crystal & system & method & remark & intrinsic E$_c$ from the steepest slope of the path (forward) [MV/cm] & intrinsic coercive field for backward switching, from the steepest slope of the energy path [MV/cm] \\
\hline
calcium-doped wurtzite ZnO (25% of cation sites) & (0001) film at +3% biaxial strain, one quasi-random Zn36Ca12O48 cell, uniform polarization reversal through the layered hexagonal structure & GGA-PBEsol & the same calculation in r2SCAN+rVV10 missed its lab check; real films switch at far lower fields & 11.6 & 11.1 \\
erbium-doped HfO$_2$ in the polar Pca2_1 phase, Er on 6.25% of cation sites with compensating V_O on 1.56% of O sites & (111) film at 0% biaxial strain, one quasi-random Hf30Er2O63 cell, uniform polarization reversal through the tetragonal structure & r2SCAN+rVV10 & this method missed its lab check; real films switch at far lower fields & 15.0 & 13.8 \\
beryllium-doped ZrO$_2$ in the polar Pca2_1 phase, Be on 3.12% of cation sites with compensating V_O on 1.56% of O sites & (111) film at 0% biaxial strain, one quasi-random Zr31BeO63 cell, uniform polarization reversal through the tetragonal structure & r²SCAN & the same calculation in r2SCAN+rVV10 missed its lab check; real films switch at far lower fields & 8.4 & 17.8 \\
strontium-doped Hf$_{0.5}$Zr$_{0.5}$O$_2$ in the polar Pca2_1 phase, Sr on 6.25% of cation sites with compensating V_O on 3.12% of O sites & (111) film at +2% biaxial strain, one quasi-random Hf15Zr15Sr2O62 cell, uniform polarization reversal with the polar and spacer layers swapping roles & GGA-PBEsol & the same calculation in r2SCAN+rVV10 missed its lab check; a lower form of the start was found late in this method; real films switch at far lower fields & 5.3 & 3.1 \\
Zn-Si co-doped wurtzite Al$_{0.67}$Sc$_{0.33}$N with 2.08% Zn and 2.08% Si on the cation sites & stress-free, one quasi-random Al30Sc16SiZnN48 cell, uniform polarization reversal through the layered hexagonal structure & r²SCAN & the same calculation in r2SCAN+rVV10 missed its lab check; real films switch at far lower fields & 13.7 & 13.1 \\
lutetium-doped Hf$_{0.5}$Zr$_{0.5}$O$_2$ in the polar Pca2_1 phase, Lu on 6.25% of cation sites with compensating V_O on 1.56% of O sites & (001) film at 0% biaxial strain, one quasi-random Hf15Zr15Lu2O63 cell, uniform polarization reversal with oxygen crossing the cation planes, through Pbcm & r²SCAN & the same calculation in r2SCAN+rVV10 missed its lab check; real films switch at far lower fields & 18.1 & 17.8 \\
europium-doped ZrO$_2$ in the polar Pca2_1 phase, Eu on 6.25% of cation sites with compensating V_O on 1.56% of O sites & stress-free, one quasi-random Zr30Eu2O63 cell, uniform polarization reversal with oxygen crossing the cation planes, through Pbcm & r2SCAN+rVV10 & this method missed its lab check; real films switch at far lower fields & 15.2 & 13.6 \\
beryllium-doped wurtzite ZnO (8.33% of cation sites) & (0001) film at 0% biaxial strain, one quasi-random Zn44Be4O48 cell, uniform polarization reversal through the layered hexagonal structure & r2SCAN+rVV10 & this method missed its lab check; real films switch at far lower fields & 30.5 & 30.6 \\
scandium-doped HfO$_2$ in the polar Pca2_1 phase, Sc on 12.5% of cation sites with compensating V_O on 3.12% of O sites & (111) film at 0% biaxial strain, one quasi-random Hf28Sc4O62 cell, uniform polarization reversal with the polar and spacer layers swapping roles & r2SCAN+rVV10 & this method missed its lab check; real films switch at far lower fields & 11.9 & 12.6 \\
wurtzite ZnO with yttrium substituted on 8.33% of cation sites and a compensating cation-vacancy concentration of 4.17% of cation sites & stress-free, one quasi-random Zn42Y4O48 cell, uniform polarization reversal through the layered hexagonal structure & r²SCAN & the same calculation in r2SCAN+rVV10 missed its lab check; real films switch at far lower fields & 16.3 & 17.6 \\
Hf$_{0.5}$Zr$_{0.5}$O$_2$, polar orthorhombic Pca21 structure, O sublattice 1.56% vacant with no charge compensation & (001) film at +2% biaxial strain, one quasi-random Hf16Zr16O63 cell, uniform polarization reversal with the polar and spacer layers swapping roles & GGA-PBEsol & the same calculation in r2SCAN+rVV10 missed its lab check; real films switch at far lower fields & 26.8 & 21.8 \\
wurtzite ZnO with Cd on 25% of the cation sites & (0001) film at +2% biaxial strain, one quasi-random Zn36Cd12O48 cell, uniform polarization reversal through the layered hexagonal structure & r²SCAN & the same calculation in r2SCAN+rVV10 missed its lab check; real films switch at far lower fields & 17.9 & 17.8 \\